## H-covered AlN(0001)-2×2 with N adatoms, neutral P atom on N's site, lateral cell size 1.00 nm²
r2SCAN+rVV10 results
mean length of the P atom's bonds to the host (in an adatom's place): 2.44 Å
mean length of the P atom's bonds to the host (in the second atomic layer): 2.36 Å
mean length of the P atom's bonds to the host (in the fourth atomic layer): 2.20 Å
mean length of the P atom's bonds to the host (in the sixth atomic layer): 2.34 Å